Formula, Space group, System, Functional, (001) out-of-plane strain [%]
tetragonal LaAu6Si2 (lanthanum gold silicide), No. 123, ε_biax = +1.6% in the (001) plane, r2SCAN meta-GGA, -2.315
tetragonal KLaSn2O6 (potassium lanthanum tin oxide), No. 121, ε_biax = -2% in the (001) plane, r2SCAN meta-GGA, 1.573
tetragonal NaAuC2 (sodium gold carbide), No. 123, ε_biax = -1% in the (001) plane, HSE06 hybrid DFT, 0.014
Zr6RuRh, I4/mmm, -1.2% biaxial strain in the (001) plane, r2SCAN meta-GGA, 1.391
tetragonal Cu2ZnO4 (copper zinc oxide), No. 88, ε_biax = +1.2% in the (001) plane, r2SCAN meta-GGA, -1.011
tetragonal Pt6ZnSb (platinum zinc antimonide), No. 123, ε_biax = -2.4% in the (001) plane, r2SCAN meta-GGA, 3.032
tetragonal intermetallic Co2PtNi, No. 123, ε_biax = -2.4% in the (001) plane, DFT (PBEsol), 2.532
tetragonal Li4UO5 (lithium uranium oxide), No. 87, ε_biax = +0.75% in the (001) plane, r2SCAN meta-GGA, -0.403
NaGaTe2, P-4m2, -1% biaxial strain in the (001) plane, HSE06 hybrid DFT, 0.770
tetragonal SrPd2SnP (strontium palladium tin phosphide), No. 107, ε_biax = -1.2% in the (001) plane, r2SCAN meta-GGA, 1.464
tetragonal Al1 In1 Ir2 Mg2 Ti2, No. 115, ε_biax = +1% in the (001) plane, HSE06 hybrid DFT, -1.347
tetragonal intermetallic Ta2NbMo3, No. 139, ε_biax = -2.25% in the (001) plane, r2SCAN meta-GGA, 1.838
tetragonal intermetallic NbAlMo6, No. 123, ε_biax = +4.5% in the (001) plane, r2SCAN meta-GGA, -4.256
tetragonal intermetallic Sc2ZrPd, No. 123, ε_biax = +0.5% in the (001) plane, r2SCAN meta-GGA, -0.610
tetragonal intermetallic Mn5Fe2Ni7, No. 123, ε_biax = +2.4% in the (001) plane, DFT (PBEsol), -2.414
La4O3, I4/mmm, -0.5% biaxial strain in the (001) plane, r2SCAN meta-GGA, 0.501